PBE gives the (110) surface of chalcopyrite CuInSe2 (space group I-42d) (4.1 Å film) a mean distance to the nearest neighbour of 2.456 Å, a distance between the film's outermost nuclei of 2.696 Å and a shortest distance between two atoms of 2.347 Å.
PBEsol gives the (11-20) surface of Tl2VCS (space group P-6m2) (5.2 Å film) a net moment of 0.2 μB per atom.
r²SCAN+D3(BJ) gives the (11-20) surface of CdHgSTe (space group P3m1) (8.7 Å film) a computed smallest direct gap of 1.367 eV.
SCAN gives Al4 Cd2 O1 S7 (space group R3m) (remark: doubtful: it includes the strain energy of another functional's geometry) an energy of formation of -1.3 eV per atom.